Calculated properties

Within optPBE-vdW, AgCuS5Sr2U (No. 8) (remark: doubtful: it includes the strain energy of another functional's geometry) is found to have a formation energy of -1.49 eV per atom.
SiTiZr (No. 129) was studied in HSE06 (remark: doubtful: it includes the strain energy of another functional's geometry), where its formation energy equals -0.84 eV per atom.
Within PET-OMat-S+D3(BJ) (machine-learned potential), SSb3ScSe4Te (No. 6) is found to have a formation energy of -0.61 eV per atom.
CHfTi2 (No. 65) was studied in r2SCAN+SOC, where its formation energy equals -0.54 eV per atom.
Within r2SCAN+D4, Ga2SeTe4 (No. 12) is found to have a formation energy of -0.26 eV per atom.
ordered Sr4Te0.5Se2.5 (No. 12) was studied in PET-OMAD-S (machine-learned potential), where its formation energy equals -1.68 eV per atom.
Within MACE-MPA-0 (machine-learned potential), Ag2MgSrZn2 (No. 164) is found to have a formation energy of -0.24 eV per atom.
Within vdW-DF-cx, CoNiPdPt (No. 119) (remark: doubtful: it includes the strain energy of another functional's geometry) is found to have a formation energy of -0.01 eV per atom.
Within r2SCAN, Au2RhY (No. 139) is found to have a formation energy of -0.70 eV per atom.
HgZn2S2Te (P3m1) was studied in LDA, where its formation energy equals -0.47 eV per atom.
Within r2SCAN, NiTi (No. 139) is found to have a formation energy of -0.36 eV per atom. As measured, NiTi (phase not stated) has a formation enthalpy of -15.9 kcal/mol, or -0.345 eV/atom (298 K).
Within PET-MAD-S 1.6 (machine-learned potential), Rh2YZn2 (No. 127) is found to have a formation energy of -0.57 eV per atom.
Ti2CoNi2Si4 (P3m1) was studied in OFR2 (remark: doubtful: it includes the strain energy of another functional's geometry), where its formation energy equals -0.63 eV per atom.
AlCa2Ga3Ni4 (No. 21) was studied in r2SCAN (remark: doubtful: it includes the strain energy of another functional's geometry), where its formation energy equals -0.39 eV per atom.
Within PBEsol, Pt2GeSi (Pmma) is found to have a formation energy of -0.53 eV per atom.
Within PET-OMat-S (machine-learned potential), Ba5Ca2Sr3Zn2 (No. 44) is found to have a formation energy of -0.05 eV per atom.